Within HSE, a C-vacancy complex (CSi–VSi) in diamond cubic Si (charge +1, spin 1/2, about C3v symmetry, nucleus: Si with 4 Si at 2.35 to 2.36 Å, 6.16 Å from the atom with the most spin, mean of 3 alike) (remark: sensitive to the k-mesh) is found to have an atomic spin population (Voronoi partitioning) of 0.006 electrons and a p-projected spin magnetization within the atom's PAW sphere of 0.003 electrons.
Cl on C's site next to a vacancy of Si in 4H-SiC (space group P63mc) (4H polytype, charge 0, spin 1/2, on the hexagonal site of C and the quasi-cubic site of Si, about C1 symmetry, nucleus: Si with 4 C at 1.84 to 1.90 Å, 1.84 Å from the atom with the most spin, the higher in isotropic coupling's size of 2 such) was studied in r²SCAN on HSE06 geometries, where its atomic spin population (Voronoi partitioning) equals 0.001 electrons.
Within PBEsol on HSE06 geometries, the Co interstitial (Co_i) in monoclinic HfO2 (charge 0, spin 1/2, about C1 symmetry, nucleus: Hf with 7 O at 2.10 to 2.26 Å and 1 Co at 2.75 Å, 2.75 Å from the atom with the most spin) is found to have an atomic spin population (Voronoi partitioning) of -0.036 electrons.
Within HSE, Ta on Si's site in β-Si3N4 (space group P63/m) (charge 0, spin 1/2, about Cs symmetry, nucleus: Si with 4 N at 1.70 to 1.73 Å, 3.2 Å from the atom with the most spin) is found to have an atomic spin population (Voronoi partitioning) of 0.007 electrons, a PAW-sphere s spin population of the atom of 0.003 electrons, a p-projected spin magnetization within the atom's PAW sphere of 0.005 electrons and a d-orbital spin population in the atom's PAW sphere of 0.001 electrons.